Compound; Symmetry; Method; Result
MgAgAs-type PbAuY; -; r2SCAN; Fermi-level DOS including spin-orbit effects 0.07 per eV per atom
Hf3ZrPt4; Pm; r2SCAN; ρ × λ (worst axis) 21.8 ×10⁻¹⁶ Ω m²